Relaxed structures from a DFT study of Te on As's site at the Ga core of the Frank partial of vacancy type in GaAs (F-43m)

They can include metastable forms and reference structures, such as a clean host or a free molecule. Learned potentials proposed many of the starting structures, and made any amorphous part.

The defect in the dipole's cell (As307Ga308Te, charge -1), relaxed in r2SCAN:
616
Lattice="21.3215 -21.2769 -1.8854 20.0624 21.2769 1.9412 0 0 16.0337" pbc="T T T"
As 23.975 -11.874 0.049
Ga 26.297 -11.041 0.028
As 26.294 -8.581 0.031
Ga 28.541 -7.612 0.005
As 33.072 -7.471 0.031
Ga 7.863 -6.634 0.044
Ga 35.282 -6.306 0.041
As 28.52 -5.203 0.021
Ga 24.009 -4.541 0.039
As 7.911 -4.168 0.035
Ga 30.566 -3.872 0.016
As 35.31 -3.777 0.012
Ga 10.276 -3.612 -0.036
Ga 3.358 -2.959 0.029
As 24.076 -2.107 0.037
Ga 26.342 -1.233 0.014
As 3.499 -0.474 0.042
As 37.751 -0.356 0.037
As 19.112 -18.326 0.089
Ga 21.506 -17.573 0.091
As 21.588 -15.111 0.071
Ga 23.95 -14.339 0.06
Ga 16.95 -14.093 0.076
As 17.003 -11.63 0.069
Ga 19.352 -10.945 0.063
Ga 12.428 -10.397 0.076
As 19.381 -8.496 0.061
As 12.445 -7.946 0.086
Ga 21.705 -7.754 0.051
Ga 14.814 -7.387 0.057
As 21.709 -5.309 0.051
As 14.846 -4.958 0.058
Ga 17.19 -4.326 0.065
Ga 37.655 -2.861 0.056
As 17.236 -1.908 0.087
Ga 29.517 -1.707 0.064
Ga 19.548 -1.173 0.067
Ga 12.69 -0.598 0.089
Ga 14.947 2.116 0.212
As 12.593 1.734 0.859
Ga 9.48 7.561 1.799
As 7.368 6.174 1.936
As 14.087 7.65 1.924
As 9.538 10.019 1.875
As 16.308 11.018 1.949
Ga 11.688 11.319 1.912
Ga 27.468 -14.301 2.034
As 27.478 -11.798 2.038
Ga 29.687 -10.64 2.015
As 29.747 -8.183 2.031
Ga 25.157 -7.762 2.039
Ga 31.876 -6.848 2.044
As 25.155 -5.31 2.041
Ga 27.416 -4.382 2.025
As 31.851 -4.352 2.035
As 4.501 -3.842 2.033
Ga 6.888 -3.172 2.045
Ga 34.067 -3.246 2.049
As 27.71 -1.946 2.028
Ga 22.976 -1.247 2.047
As 7.158 -0.671 2.035
Te 34.041 -0.305 2.04
Ga 4.814 0.311 2.025
Ga 38.969 0.475 2.049
As 22.984 1.18 2.045
Ga 31.648 1.154 2.031
Ga 25.293 1.951 2.034
As 4.974 2.811 2.006
Ga 7.387 3.601 2.011
As 32.139 3.558 2.02
Ga 34.544 4.038 2.022
As 25.298 4.358 2.025
As 18.534 4.521 2.046
Ga 27.641 4.929 2.021
Ga 20.82 5.301 2.028
As 34.652 6.525 2.012
As 27.72 7.361 2.006
As 20.842 7.741 1.996
Ga 30.094 7.877 2.007
Ga 23.155 8.478 1.999
Ga 16.329 8.574 1.966
As 30.122 10.328 1.999
As 23.186 10.921 1.984
Ga 25.524 11.605 1.99
Ga 18.609 11.86 1.966
As 25.562 14.051 1.978
As 18.639 14.319 1.955
Ga 20.979 15.102 1.968
As 21.05 17.562 1.958
As 22.684 -18.406 2.099
Ga 17.964 -17.466 2.099
As 25.124 -15.154 2.066
As 18.071 -14.994 2.082
Ga 20.436 -14.268 2.077
As 20.486 -11.806 2.067
As 13.548 -11.327 2.069
Ga 22.825 -11.042 2.055
Ga 15.901 -10.71 2.073
As 22.846 -8.584 2.053
As 15.923 -8.262 2.072
As 8.957 -7.567 2.053
Ga 18.271 -7.619 2.065
Ga 11.306 -6.962 2.06
As 18.294 -5.184 2.069
As 11.323 -4.484 2.063
Ga 20.608 -4.454 2.058
Ga 13.731 -4.114 2.063
As 20.675 -2.018 2.061
As 13.699 -1.721 2.07
Ga 16.073 -1.074 2.079
As 16.249 1.317 2.09
Ga 18.516 2.092 2.061
Ga 13.982 5.253 2.129
As 11.562 4.746 2.517
As 12.741 1.492 3.379
As 10.852 6.877 3.677
Ga 12.896 8.271 3.912
As 12.894 10.706 3.926
As 15.154 14.237 3.946
As 17.514 17.596 3.949
As 19.973 20.877 3.946
Ga 26.285 -11.042 4.043
As 26.286 -8.58 4.046
As 12.448 -7.933 4.042
Ga 28.518 -7.582 4.031
As 28.506 -5.182 4.037
Ga 24.012 -4.542 4.048
Ga 3.356 -2.962 4.029
Ga 29.514 -1.705 4.005
As 3.498 -0.479 4
Ga 1.167 0.399 3.995
As 26.389 1.143 4.049
Ga 15.03 2.114 4.026
As 8.558 2.608 4.042
As 35.634 3.098 4.05
Ga 3.757 3.646 3.992
As 28.728 4.116 4.048
As 21.911 4.452 4.039
Ga 24.217 5.191 4.045
Ga 17.424 5.341 4.049
As 31.204 6.966 4.023
Ga 33.572 7.493 4.02
As 24.268 7.621 4.003
As 17.434 7.775 3.991
Ga 26.606 8.277 3.989
Ga 19.727 8.582 4.001
As 26.639 10.71 3.987
As 19.745 11.031 3.978
Ga 29.012 11.255 3.999
Ga 15.133 11.756 3.954
Ga 22.07 11.793 3.986
As 22.118 14.249 3.975
Ga 24.471 14.965 3.984
Ga 17.469 15.12 3.958
Ga 19.881 18.399 3.957
As 19.117 -18.337 4.105
Ga 21.506 -17.579 4.106
As 21.588 -15.116 4.084
Ga 23.948 -14.344 4.074
Ga 16.949 -14.094 4.085
As 23.968 -11.878 4.062
As 17.005 -11.632 4.074
Ga 19.353 -10.944 4.072
Ga 12.434 -10.384 4.058
As 19.383 -8.496 4.068
Ga 21.707 -7.755 4.059
As 33.077 -7.485 4.051
Ga 14.812 -7.366 4.083
Ga 7.861 -6.641 4.06
Ga 35.285 -6.311 4.074
As 21.712 -5.311 4.06
As 14.837 -4.933 4.091
Ga 17.186 -4.323 4.074
As 7.902 -4.177 4.064
Ga 30.563 -3.871 4.052
As 35.311 -3.781 4.087
Ga 37.656 -2.862 4.065
As 24.077 -2.109 4.053
As 17.236 -1.905 4.064
Ga 19.547 -1.166 4.055
Ga 26.346 -1.242 4.056
Ga 12.697 -0.791 4.129
As 37.751 -0.356 4.063
Ga 8.241 0.106 4.147
As 30.515 0.5 4.076
As 19.556 1.264 4.091
Ga 21.855 2.018 4.05
As 15.162 4.506 4.092
Ga 31.105 4.519 4.057
Ga 10.27 -3.647 4.169
Ga 35.468 0.599 4.201
Ga 11.038 3.098 4.243
As 10.344 -1.234 4.809
Ga 28.592 1.83 4.821
Ga 9.563 7.328 5.795
As 9.601 9.876 5.84
As 7.353 6.14 5.903
As 13.993 7.526 5.948
Ga 11.689 11.297 5.931
Ga 27.503 -14.318 6.049
As 27.493 -11.808 6.037
Ga 29.72 -10.67 5.961
As 29.775 -8.191 6.008
Ga 31.891 -6.795 6.043
Ga 27.416 -4.375 6.046
As 31.898 -4.276 6.047
As 4.469 -3.855 6.041
As 27.747 -1.945 6.043
Ga 4.669 0.333 6.027
Ga 25.217 1.911 6.043
As 4.955 2.816 5.996
As 32.156 3.44 6.031
Ga 7.381 3.596 6.016
As 25.337 4.34 6.031
Ga 27.664 5.064 6.029
Ga 20.803 5.29 6.044
As 34.65 6.534 6.029
As 27.705 7.461 6.014
As 20.854 7.733 6.001
Ga 30.097 7.902 6.022
Ga 16.245 8.51 5.988
Ga 23.164 8.479 6.006
As 30.128 10.348 6.009
As 23.187 10.92 5.991
As 16.284 10.974 5.968
Ga 25.529 11.586 5.997
Ga 18.589 11.839 5.979
As 25.562 14.036 5.99
As 18.629 14.305 5.967
Ga 20.97 15.094 5.974
As 21.045 17.557 5.964
As 22.696 -18.405 6.114
Ga 17.943 -17.477 6.103
As 25.142 -15.152 6.076
As 18.065 -15 6.09
Ga 20.428 -14.27 6.085
As 20.483 -11.807 6.076
As 13.536 -11.304 6.077
Ga 22.821 -11.041 6.066
Ga 15.899 -10.722 6.078
As 22.845 -8.582 6.063
As 15.925 -8.28 6.075
Ga 25.154 -7.758 6.051
As 8.971 -7.573 6.064
Ga 18.269 -7.624 6.073
Ga 11.355 -7.088 6.074
As 25.156 -5.306 6.053
As 18.29 -5.191 6.075
As 11.408 -4.665 6.08
Ga 20.603 -4.46 6.064
Ga 13.742 -4.009 6.098
Ga 6.836 -3.17 6.058
Ga 34.065 -2.965 6.065
As 20.647 -2.026 6.067
As 13.847 -1.568 6.137
Ga 22.953 -1.258 6.056
Ga 16.194 -1.032 6.085
As 6.919 -0.65 6.079
As 34.131 -0.321 6.079
Ga 38.989 0.458 6.076
Ga 31.947 0.913 6.051
As 22.937 1.169 6.053
As 16.05 1.369 6.13
Ga 18.381 2.107 6.079
Ga 34.525 4.055 6.054
As 18.505 4.533 6.072
Ga 13.888 5.077 6.079
As 12.106 3.434 6.382
As 10.369 -1.187 7.34
Ga 28.608 1.83 7.291
As 10.706 6.871 7.853
Ga 12.821 8.207 7.942
As 12.879 10.664 7.942
Ga 26.297 -11.04 8.046
As 26.296 -8.58 8.049
Ga 28.544 -7.609 8.027
As 28.525 -5.199 8.039
Ga 10.276 -3.612 7.981
Ga 3.358 -2.959 8.047
Ga 26.354 -1.235 8.042
Ga 8.309 0.211 7.97
Ga 1.173 0.399 8.039
As 30.544 0.509 8.04
As 26.392 1.149 8.037
As 8.592 2.817 8.035
As 35.623 3.063 8.043
Ga 3.778 3.647 8.004
As 28.732 4.129 8.016
As 21.918 4.45 8.042
Ga 31.118 4.495 8.024
Ga 24.221 5.19 8.019
As 31.206 6.952 8.019
Ga 33.566 7.512 8.027
As 24.265 7.62 8.015
As 17.445 7.775 7.988
Ga 26.602 8.276 8.034
Ga 19.736 8.58 7.995
As 26.636 10.707 8.013
As 19.748 11.028 7.984
Ga 29.006 11.254 8.014
Ga 15.111 11.747 7.966
Ga 22.071 11.789 7.992
As 15.154 14.231 7.968
As 22.111 14.244 7.982
Ga 24.459 14.956 7.988
Ga 17.467 15.126 7.968
As 17.513 17.601 7.962
Ga 19.885 18.402 7.969
As 20.009 20.878 7.961
As 19.111 -18.337 8.106
Ga 21.5 -17.575 8.108
As 21.587 -15.113 8.088
Ga 23.949 -14.339 8.077
Ga 16.948 -14.091 8.092
As 23.976 -11.874 8.066
As 17.004 -11.628 8.086
Ga 19.352 -10.943 8.08
Ga 12.426 -10.394 8.092
As 19.382 -8.495 8.078
As 12.445 -7.944 8.103
Ga 21.705 -7.753 8.068
As 33.073 -7.454 8.053
Ga 14.813 -7.386 8.074
Ga 7.863 -6.632 8.06
Ga 35.272 -6.264 8.074
As 21.71 -5.308 8.068
As 14.846 -4.958 8.075
Ga 24.01 -4.539 8.057
Ga 17.19 -4.325 8.082
As 7.911 -4.168 8.051
Ga 30.57 -3.867 8.053
As 35.291 -3.734 8.069
Ga 37.643 -2.846 8.075
As 24.084 -2.105 8.054
As 17.236 -1.908 8.104
Ga 29.54 -1.693 8.056
Ga 19.548 -1.173 8.085
Ga 12.689 -0.598 8.105
As 3.502 -0.475 8.06
As 37.718 -0.347 8.067
Ga 35.373 0.534 8.082
As 19.561 1.257 8.053
Ga 21.857 2.016 8.057
Ga 10.695 4.374 8.136
As 15.106 4.519 8.12
Ga 17.38 5.344 8.082
Ga 14.947 2.116 8.229
As 12.592 1.735 8.875
Ga 9.48 7.565 9.817
As 14.088 7.649 9.944
As 9.539 10.024 9.894
Ga 11.686 11.332 9.934
Ga 29.691 -10.625 10.033
As 29.765 -8.164 10.048
Ga 27.419 -4.379 10.042
As 4.502 -3.842 10.05
As 27.73 -1.946 10.045
Ga 4.818 0.31 10.042
Ga 31.882 1.01 10.049
As 4.975 2.812 10.023
As 32.159 3.49 10.037
Ga 7.387 3.602 10.028
Ga 34.541 4.051 10.039
As 25.298 4.358 10.041
Ga 27.64 4.933 10.038
Ga 20.819 5.302 10.044
As 7.368 6.176 9.953
As 34.652 6.534 10.028
As 27.719 7.365 10.022
As 20.842 7.741 10.013
Ga 30.096 7.873 10.024
Ga 23.154 8.479 10.015
Ga 16.331 8.573 9.986
As 30.122 10.325 10.016
As 23.185 10.922 10.001
As 16.311 11.016 9.972
Ga 25.524 11.606 10.006
Ga 18.611 11.861 9.984
As 25.562 14.052 9.995
As 18.64 14.32 9.975
Ga 20.979 15.101 9.985
As 21.05 17.561 9.977
As 22.685 -18.406 10.114
Ga 17.945 -17.478 10.106
As 25.125 -15.152 10.082
As 18.067 -15.002 10.095
Ga 20.432 -14.271 10.092
Ga 27.469 -14.297 10.05
As 20.485 -11.808 10.083
As 27.482 -11.793 10.055
As 13.546 -11.324 10.085
Ga 22.824 -11.043 10.072
Ga 15.9 -10.708 10.088
As 22.847 -8.584 10.069
As 15.923 -8.261 10.089
Ga 25.158 -7.761 10.056
As 8.956 -7.566 10.069
Ga 18.271 -7.618 10.082
Ga 11.306 -6.961 10.078
Ga 31.89 -6.786 10.061
As 25.157 -5.309 10.058
As 18.294 -5.183 10.086
As 11.323 -4.484 10.08
Ga 20.608 -4.453 10.075
As 31.904 -4.276 10.052
Ga 13.731 -4.113 10.08
Ga 6.889 -3.172 10.062
Ga 34.056 -2.933 10.065
As 20.678 -2.017 10.078
As 13.698 -1.721 10.086
Ga 22.981 -1.247 10.063
Ga 16.072 -1.074 10.096
As 7.161 -0.671 10.052
As 34.072 -0.292 10.057
Ga 38.963 0.459 10.066
As 22.982 1.18 10.062
As 16.248 1.316 10.107
Ga 25.291 1.949 10.05
Ga 18.514 2.091 10.078
As 18.533 4.52 10.062
Ga 13.982 5.253 10.147
As 11.562 4.747 10.536
As 12.741 1.492 11.395
As 10.852 6.879 11.695
Ga 12.896 8.275 11.929
As 12.894 10.71 11.943
Ga 28.521 -7.579 12.043
Ga 30.567 -3.866 12.048
Ga 3.355 -2.962 12.046
Ga 29.537 -1.691 12.046
As 3.501 -0.479 12.016
Ga 1.171 0.397 12.007
Ga 35.372 0.535 12.033
Ga 15.03 2.113 12.042
As 35.623 3.065 12.043
Ga 3.758 3.647 12.008
Ga 31.118 4.494 12.048
As 31.207 6.95 12.032
Ga 33.57 7.499 12.031
As 24.267 7.621 12.019
As 17.436 7.772 12.009
Ga 26.604 8.279 12.005
Ga 19.728 8.582 12.018
As 26.639 10.711 12.004
As 19.747 11.031 11.995
Ga 29.012 11.256 12.013
Ga 15.131 11.766 11.971
Ga 22.072 11.793 12.003
As 15.152 14.248 11.962
As 22.119 14.249 11.992
Ga 24.471 14.965 12.001
Ga 17.467 15.128 11.975
As 17.508 17.6 11.966
Ga 19.876 18.399 11.974
As 19.974 20.876 11.963
As 19.117 -18.336 12.112
Ga 21.506 -17.578 12.118
As 21.588 -15.115 12.099
Ga 23.948 -14.343 12.09
Ga 16.949 -14.093 12.094
As 23.969 -11.877 12.078
As 17.005 -11.632 12.089
Ga 26.286 -11.04 12.059
Ga 19.353 -10.944 12.087
Ga 12.434 -10.384 12.075
As 26.289 -8.578 12.062
As 19.383 -8.496 12.084
As 12.447 -7.933 12.06
Ga 21.707 -7.754 12.075
As 33.079 -7.468 12.061
Ga 14.812 -7.366 12.099
Ga 7.861 -6.641 12.077
Ga 35.275 -6.268 12.074
As 21.713 -5.31 12.076
As 28.511 -5.179 12.053
As 14.837 -4.933 12.108
Ga 24.013 -4.541 12.064
Ga 17.186 -4.323 12.091
As 7.902 -4.177 12.081
As 35.292 -3.736 12.063
Ga 37.643 -2.847 12.078
As 24.085 -2.108 12.069
As 17.236 -1.905 12.081
Ga 19.547 -1.167 12.071
Ga 26.358 -1.244 12.061
Ga 12.696 -0.791 12.146
As 37.717 -0.347 12.066
As 30.546 0.508 12.058
As 26.392 1.142 12.061
As 19.555 1.263 12.107
Ga 21.852 2.018 12.066
As 8.559 2.608 12.059
As 28.733 4.122 12.057
As 15.163 4.505 12.109
As 21.91 4.452 12.055
Ga 24.215 5.192 12.059
Ga 17.425 5.339 12.066
Ga 10.27 -3.647 12.186
Ga 8.242 0.106 12.165
Ga 11.038 3.098 12.26
As 10.344 -1.234 12.827
Ga 28.608 1.828 12.8
Ga 9.562 7.332 13.811
As 7.353 6.142 13.919
As 9.602 9.882 13.855
Ga 11.687 11.31 13.943
Ga 29.72 -10.67 13.977
As 29.775 -8.19 14.022
As 34.131 -0.321 14.036
Ga 4.67 0.333 14.043
Ga 31.946 0.913 14.049
As 4.955 2.816 14.012
As 32.156 3.44 14.045
Ga 7.381 3.597 14.032
Ga 34.525 4.056 14.03
As 25.337 4.34 14.044
Ga 27.664 5.064 14.039
As 34.65 6.534 14.036
As 13.994 7.525 13.962
As 27.705 7.461 14.028
As 20.854 7.732 14.018
Ga 30.097 7.902 14.025
Ga 16.246 8.509 14.003
Ga 23.164 8.479 14.022
As 30.128 10.348 14.022
As 23.187 10.919 14.008
As 16.287 10.972 13.979
Ga 25.529 11.586 14.015
Ga 18.59 11.84 13.995
As 25.562 14.036 14.008
As 18.63 14.305 13.981
Ga 20.97 15.094 13.991
As 21.045 17.556 13.979
As 22.696 -18.404 14.128
Ga 17.962 -17.464 14.111
As 25.141 -15.152 14.092
As 18.068 -14.991 14.103
Ga 20.432 -14.266 14.1
Ga 27.503 -14.317 14.065
As 20.484 -11.805 14.092
As 27.493 -11.808 14.053
As 13.538 -11.308 14.093
Ga 22.822 -11.039 14.082
Ga 15.899 -10.723 14.094
As 22.845 -8.581 14.079
As 15.925 -8.281 14.091
Ga 25.155 -7.757 14.066
As 8.971 -7.574 14.081
Ga 18.269 -7.624 14.09
Ga 11.355 -7.089 14.092
Ga 31.891 -6.794 14.057
As 25.156 -5.306 14.068
As 18.29 -5.191 14.092
As 11.408 -4.665 14.098
Ga 20.603 -4.46 14.081
Ga 27.416 -4.375 14.06
As 31.898 -4.276 14.054
Ga 13.742 -4.01 14.115
As 4.469 -3.855 14.058
Ga 6.836 -3.17 14.075
Ga 34.065 -2.964 14.061
As 20.647 -2.026 14.082
As 27.747 -1.945 14.066
Ga 22.953 -1.258 14.069
Ga 16.194 -1.033 14.102
As 6.919 -0.65 14.096
Ga 38.989 0.458 14.059
As 22.937 1.169 14.066
As 16.05 1.368 14.147
Ga 25.217 1.911 14.053
Ga 18.381 2.107 14.096
As 18.506 4.532 14.09
Ga 13.888 5.076 14.095
Ga 20.803 5.29 14.061
As 13.847 -1.568 14.154
As 12.106 3.433 14.399
Ga 28.592 1.832 15.27
As 10.369 -1.188 15.357
Ga 35.469 0.598 15.915
As 10.706 6.871 15.867
Ga 8.308 0.211 15.987
As 30.512 0.502 16.021
As 26.388 1.151 16.049
As 35.634 3.097 16.035
Ga 3.779 3.647 16.02
As 28.727 4.123 16.026
Ga 31.106 4.521 16.015
Ga 24.223 5.189 16.033
As 31.203 6.968 16.029
Ga 33.568 7.507 16.038
As 24.266 7.619 16.032
As 17.445 7.774 16.003
Ga 12.821 8.207 15.955
Ga 19.736 8.579 16.012
As 12.879 10.664 15.95
As 26.636 10.706 16.03
As 19.748 11.028 16
Ga 29.006 11.252 16.028
Ga 15.111 11.747 15.971
Ga 22.071 11.789 16.009
As 15.154 14.231 15.958
As 22.111 14.243 15.998
Ga 24.459 14.956 16.005
Ga 17.466 15.126 15.981
As 17.513 17.601 15.969
Ga 19.885 18.402 15.982
As 20.008 20.879 15.969
Ga 1.169 0.4 16.05
As 19.563 1.257 16.07
Ga 21.859 2.016 16.073
As 8.591 2.817 16.051
As 21.92 4.449 16.059
As 15.107 4.519 16.136
Ga 17.38 5.344 16.098
Ga 26.604 8.274 16.05
Ga 10.694 4.374 16.151
